Within harmonic transition-state theory on rev-vdW-DF2, the reaction Ni(tmeda)(C2H4)Cl* → Ni(tmeda)Cl* + C2H4* on Ni(111) (tmeda: tetramethylethylenediamine) (remark: this method missed its lab check on barriers; the path may rise further; only an estimate, as no saddle converged; further bonds break past the saddle) is found to have a log10 of the forward rate coefficient in s⁻¹ at 200 °C of 10.3, a log10 of the forward rate coefficient in s⁻¹ at 300 °C of 10.8, a log10 of the forward rate coefficient in s⁻¹ at 400 °C of 11.1 and a log10 of the reverse rate coefficient in s⁻¹ per surface site at 300 °C, for unit coverages of the reacting species of 4.5.
The Li_Be–B_Be pair in wurtzite beryllium monoxide (in its lowest form at each charge) was studied in DD-r2SCAN (remark: not checked against measurements), where its lowest principal elastic dipole moment at charge 0 (positive sign: defect expands the lattice) equals 1.0 eV, its middle principal value of the elastic dipole tensor P_ij at q = 0 (positive = expands the crystal) equals 1.9 eV and its P_1 in the 0 charge state (elastic dipole principal values ordered P_1 ≥ P_2 ≥ P_3, positive for dilatation of the crystal) equals 4.2 eV.
Within DFT-HSE06, Si on Hf's site next to W on Hf's site in HfZrO4 [Pc] (polar orthorhombic phase, Hf and Zr in alternate (001) planes, charge -1, spin 3/2, about C1 symmetry, nucleus: Zr with 7 O at 2.05 to 2.28 Å, 3.42 Å from the atom with the most spin) (remark: hardly checked against measurements for such a metal; the isotropic part is numerically unsure by about 3 MHz; the isotropic part lacks core polarization) is found to have a ⁹¹Zr Fermi contact term A_iso of -4.38 MHz.
Within r2SCAN on HSE06 geometries, the Rh_Ga defect in indium gallium zinc oxide [P2/m, no. 10] (Ga and Zn ordered in rows, charge 0, spin 1, about Cs symmetry) is found to have a spin population summed over all Ga atoms of 0.02 electrons, a spin population summed over all In atoms of 0.00 electrons, a spin population summed over all O atoms of 0.52 electrons, a spin population summed over all Rh atoms of 1.43 electrons and a spin population summed over all Zn atoms of 0.04 electrons.